[GW (G₀W₀@PBE)] Be3ZnO4 (space group Amm2), under uniaxial strain of +1.5% in the [010] direction: theoretical Eg = 5.86 eV
[HSE06@PBE] GeSn2N4 (space group P21/m): theoretical Eg = 2.06 eV
[DFT (r2SCAN)] anatase hafnium dioxide (space group I41/amd): theoretical Eg = 5.05 eV; vs experiment: HfO2 (monoclinic, P21/c): band gap = 5.7 eV
[vdW-DF-cx] Sn2S2SeTe (space group P3m1): theoretical Eg = 0.00 eV